Simulation summary

We ran transition-state theory on r²SCAN+rVV10 (no better than guessing on published processes) on the initial uptake of Hf(NO3)4 with no inhibitor on wurtzite CoO(0001) with 5.7 bridging OH per nm² (a model of cobalt's native oxide) versus amorphous SiO₂ with 4.1 OH per nm² (precursor at 10 Pa) (remark: this method missed its lab check on sticking probabilities; first steps on ideal surfaces, not a film's selectivity; one patch of a glass that a learned potential made; the limits are for a further step that takes 1 s or no time; the slab has a lower form; this approach missed its lab check on selectivity; uptake on oxidised Co may be too high) and found that its lower bound on log10 of the oxidized Co:SiO₂ uptake-rate ratio at 150 °C is 0.0 and its upper estimate of the log10 relative uptake rate, surface-oxidized Co versus SiO₂, at 150 °C is 1.8.